First-principles data

Formula	System	Functional	Remark	Average O 1s XPS binding-energy shift (initial-state approximation, referenced to the same atoms without the defect) [eV]
amorphous InGaZnO4	11 O atoms (those within 4 Å of the defect) at interstitial H (charge -1; as H on metal; nearest metals Zn at 1.7 Å, In at 1.9 Å, Zn at 2.6 Å, Zn at 3.4 Å and Ga at 3.4 Å)	r2SCAN	not checked against measurements; a learned potential made the glass; usually not the lowest form at this charge; without the cell's charged background, about 0.2 eV higher per unit of positive charge	0.05